First-principles data

Q: What does r2SCAN+rVV10 give for an uncharged 180° domain wall in an SnS-type monolayer of PbSnS2 (Sn and S above, Pb and S below) (started between two rows, two walls per 6 cells) (remark: not checked against measurements; the wall may be at a saddle, and functionals differ widely)?
A: The domain-wall energy per unit length (negative when stripes are favoured) is 19.57 meV/Å and the maximum polar displacement within a domain as a fraction of the single-domain value is 0.90.

Task: estimate the DFT-LDA result for an uncharged 180° domain wall in an SnS-type monolayer of GeS (at +2% strain along the armchair axis with the other axis held, started between two rows, two walls per 10 cells) (remark: not checked against measurements; the wall may be at a saddle, and functionals differ widely).
Answer: domain-wall energy per unit length (negative when stripes are favoured) 73.02 meV/Å, domain-wall width from the steepest row-to-row gradient 5.2 Å and maximum polar displacement within a domain as a fraction of the single-domain value 0.99

Q: What does DFT (PBEsol) give for an uncharged 180° domain wall in the SnS-prototype SnGeTe2 monolayer with germanium and tellurium above and tin and tellurium below (started on a row with a lower metal, two walls per 6 cells) (remark: not checked against measurements; the wall may be at a saddle, and functionals differ widely)?
A: The domain-wall energy per unit length (negative when stripes are favoured) is 16.26 meV/Å and the maximum polar displacement within a domain as a fraction of the single-domain value is 0.67.

Q: What does r2SCAN+rVV10 give for an uncharged 180° domain wall in the SnS-prototype PbGeS2 monolayer with germanium and sulfur above and lead and sulfur below (started on a row with an upper metal, two walls per 10 cells) (remark: not checked against measurements; the wall may be at a saddle, and functionals differ widely)?
A: The domain-wall energy per unit length (negative when stripes are favoured) is 86.39 meV/Å, the domain-wall width from the steepest row-to-row gradient is 6.3 Å and the maximum polar displacement within a domain as a fraction of the single-domain value is 1.15.

Q: What does r2SCAN+rVV10 give for an uncharged 180° domain wall in an SnS-type monolayer of Sn2SeTe (Sn and Se above, Sn and Te below) (started on a row with a lower metal, two walls per 10 cells) (remark: not checked against measurements; the wall may be at a saddle, and functionals differ widely)?
A: The domain-wall energy per unit length (negative when stripes are favoured) is 42.16 meV/Å, the domain-wall width from the steepest row-to-row gradient is 5.9 Å and the maximum polar displacement within a domain as a fraction of the single-domain value is 0.98.

Task: estimate the r2SCAN+rVV10 result for an uncharged 180° domain wall in the SnS-prototype SiS monolayer (started on a row with an upper metal, two walls per 10 cells) (remark: not checked against measurements; the wall may be at a saddle, and functionals differ widely).
Answer: domain-wall energy per unit length (negative when stripes are favoured) 329.54 meV/Å, domain-wall width from the steepest row-to-row gradient 3.9 Å and maximum polar displacement within a domain as a fraction of the single-domain value 1.07